DFT results

According to a search for surface states (r2SCAN+rVV10), Bi1 Ca2 I1 in R-3m (remark: may differ on a face or cut of like energy; a narrow gap among heavy atoms, without spin-orbit coupling) has a calculated total in-gap energy width of surface states of 0.00 eV, a calculated extent of occupied surface states into the band gap of 0.00 eV and a calculated extent of unoccupied surface states into the band gap of 0.00 eV. At the a search for surface states (r2SCAN) level, O8 Te3 Zr1 in Ia-3 (face: (1 0 0), atoms: as cut) shows a calculated total in-gap energy width of surface states of 2.33 eV, a calculated extent of occupied surface states into the band gap of 1.32 eV and a calculated extent of unoccupied surface states into the band gap of 1.01 eV. At the a search for surface states (r2SCAN+rVV10) level, CdBeTe2 in I-42d (remark: may differ on a face or cut of like energy) shows a calculated total in-gap energy width of surface states of 0.00 eV, a calculated extent of occupied surface states into the band gap of 0.00 eV and a calculated extent of unoccupied surface states into the band gap of 0.00 eV. According to a search for surface states (r2SCAN), Mg7Zn3O10 in Pmmn (remark: may differ on a face or cut of like energy) has a calculated total in-gap energy width of surface states of 0.32 eV, a calculated extent of occupied surface states into the band gap of 0.00 eV and a calculated extent of unoccupied surface states into the band gap of 0.32 eV. At the a search for surface states (r2SCAN+rVV10) level, Mg3Be4Te7 in P21 (remark: may differ on a face or cut of like energy) shows a calculated total in-gap energy width of surface states of 0.14 eV, a calculated extent of occupied surface states into the band gap of 0.00 eV and a calculated extent of unoccupied surface states into the band gap of 0.14 eV. According to a search for surface states (r2SCAN), Ir1 S1 Si1 in P2_1/c has a calculated total in-gap energy width of surface states of 0.36 eV, a calculated extent of occupied surface states into the band gap of 0.00 eV and a calculated extent of unoccupied surface states into the band gap of 0.36 eV. At the a search for surface states (r2SCAN+rVV10) level, Be1 Mg1 Te2 in Pna2_1 (remark: may differ on a face or cut of like energy) shows a calculated total in-gap energy width of surface states of 0.03 eV, a calculated extent of occupied surface states into the band gap of 0.00 eV and a calculated extent of unoccupied surface states into the band gap of 0.03 eV. According to a search for surface states (r2SCAN), BeGa4P4Se in Pmn21 has a calculated total in-gap energy width of surface states of 0.04 eV, a calculated extent of occupied surface states into the band gap of 0.00 eV and a calculated extent of unoccupied surface states into the band gap of 0.04 eV. At the a search for surface states (r2SCAN+rVV10) level, Cu2MgSiSe4 in I-42m shows a calculated total in-gap energy width of surface states of 0.00 eV, a calculated extent of occupied surface states into the band gap of 0.00 eV and a calculated extent of unoccupied surface states into the band gap of 0.00 eV. According to a search for surface states (r2SCAN+rVV10), Ag2MgSn2Cl8 in Pnn2 has a calculated total in-gap energy width of surface states of 0.00 eV, a calculated extent of occupied surface states into the band gap of 0.00 eV and a calculated extent of unoccupied surface states into the band gap of 0.00 eV. At the a search for surface states (r2SCAN) level, BaSi4O9 in P-6c2 shows a calculated total in-gap energy width of surface states of 0.92 eV, a calculated extent of occupied surface states into the band gap of 0.92 eV and a calculated extent of unoccupied surface states into the band gap of 0.00 eV. At the a search for surface states (r2SCAN+rVV10) level, Be2 Mg1 Te3 in Cc (remark: may differ on a face or cut of like energy) shows a calculated total in-gap energy width of surface states of 0.20 eV, a calculated extent of occupied surface states into the band gap of 0.00 eV and a calculated extent of unoccupied surface states into the band gap of 0.20 eV. According to a search for surface states (r2SCAN+rVV10), Be3TeSe2 in Cmc21 (face: (0 1 0)) has a calculated total in-gap energy width of surface states of 0.27 eV, a calculated extent of occupied surface states into the band gap of 0.00 eV and a calculated extent of unoccupied surface states into the band gap of 0.27 eV. According to a search for surface states (r2SCAN), Ag1 Ge1 H3 I3 P1 in Cc has a calculated total in-gap energy width of surface states of 0.00 eV, a calculated extent of occupied surface states into the band gap of 0.00 eV and a calculated extent of unoccupied surface states into the band gap of 0.00 eV. At the a search for surface states (r2SCAN) level, Th2N2Te in I4/mmm shows a calculated total in-gap energy width of surface states of 0.31 eV, a calculated extent of occupied surface states into the band gap of 0.00 eV and a calculated extent of unoccupied surface states into the band gap of 0.31 eV. According to a search for surface states (r2SCAN), H2 O4 Si1 Sr1 in P2_12_12_1 (remark: may differ on a face or cut of like energy) has a calculated total in-gap energy width of surface states of 0.65 eV, a calculated extent of occupied surface states into the band gap of 0.42 eV and a calculated extent of unoccupied surface states into the band gap of 0.22 eV.